First-principles data

| compound | symmetry | method | intraband plasma frequency [eV] | square root of the mean-square Fermi velocity [×10⁵ m/s] | bulk resistivity × electron mean free path [×10⁻¹⁶ Ω m²] | minimum unscreened plasma frequency [eV] | highest plasma frequency ω_p in any direction [eV] | electrical resistivity times electron mean free path (ρ·λ) for transport along the best axis [×10⁻¹⁶ Ω m²] |
|---|---|---|---|---|---|---|---|---|
| Co2Y5 | C2/c | r2SCAN meta-GGA | 1.25 | 1.28 | 44.0 | 1.16 | 1.33 | 40.9 |
| AlAu2U | Pnma | r2SCAN meta-GGA | 2.00 | 2.24 | 30.9 | 1.84 | 2.23 | 25.3 |
| Ca3LaSi8 | P-4m2 | r2SCAN meta-GGA | 3.52 | 5.97 | 26.4 | 2.00 | 4.07 | 20.8 |
| Ag2BF6 | Pmc2_1 | r2SCAN meta-GGA | 0.87 | 1.35 | 97.7 | 0.19 | 1.15 | 60.9 |
| Ag6In5La3 | Immm | r2SCAN meta-GGA | 3.33 | 3.96 | 20.2 | 3.04 | 3.68 | 16.8 |
| IIrLa | P-3m1 | r²SCAN+rVV10 | 1.13 | 2.50 | 104 | 0.67 | 1.30 | 77.4 |
| Hf2ZrNi2Pt2As4 | Pm | r2SCAN meta-GGA | 1.14 | 1.99 | 79.2 | 0.82 | 1.35 | 59.9 |
| AlNbRu2 | P4/mmm | r2SCAN meta-GGA | 3.87 | 5.56 | 21.2 | 2.68 | 4.35 | 17.3 |
| EuRuB | P4/nmm | r²SCAN+rVV10 | 2.78 | 3.13 | 21.5 | 1.03 | 3.32 | 15.3 |
| B6Co12Gd | R-3m | r2SCAN meta-GGA | 2.75 | 2.20 | 16.9 | 2.49 | 2.87 | 16.8 |
| Ga3IrNi2 | P4/mmm | r2SCAN meta-GGA | 5.61 | 6.66 | 10.7 | 5.05 | 5.88 | 10.0 |
| La7Pt5Ag | Cmcm | r2SCAN meta-GGA | 2.26 | 2.93 | 30.7 | 1.98 | 2.40 | 27.2 |
| HfV2 | I4122 | r2SCAN meta-GGA | 1.57 | 1.15 | 26.0 | 1.14 | 2.20 | 14.1 |
| La2NPd | Cmcm | r2SCAN meta-GGA | 3.53 | 4.53 | 19.1 | 1.77 | 4.55 | 12.1 |
| Sr3Zn4Ge2 | C2/m | r2SCAN meta-GGA | 3.29 | 4.86 | 24.4 | 2.62 | 3.80 | 18.2 |
| Sc3NiCu2 | Cmmm | r2SCAN meta-GGA | 4.78 | 4.82 | 11.0 | 3.99 | 5.61 | 8.27 |
| AgMo6Te6 | C2/m | r²SCAN+rVV10 | 1.39 | 2.50 | 69.6 | 0.69 | 1.68 | 46.4 |
| InSc4Zr | Pmmm | r2SCAN meta-GGA | 2.69 | 2.56 | 19.9 | 2.00 | 3.66 | 12.2 |
| As4CaHfY2 | P2/m | r2SCAN meta-GGA | 2.02 | 5.61 | 70.4 | 1.95 | 2.07 | 67.2 |
| BaLa2Ag | P4mm | r2SCAN meta-GGA | 3.01 | 3.96 | 22.3 | 2.58 | 3.20 | 19.5 |
| B2Ni5Sr | Immm | r2SCAN meta-GGA | 3.73 | 4.20 | 16.3 | 2.86 | 4.42 | 12.3 |
| CoMn3Ta2 | R-3m | r2SCAN meta-GGA | 3.26 | 3.49 | 17.1 | 3.05 | 3.64 | 14.0 |
| Nb3W2Mo | Cmmm | r2SCAN meta-GGA | 7.51 | 8.32 | 7.65 | 7.29 | 7.89 | 6.97 |
| Ag4Ba3Ge2 | C2/m | r2SCAN meta-GGA | 2.43 | 3.76 | 35.2 | 0.94 | 2.90 | 25.1 |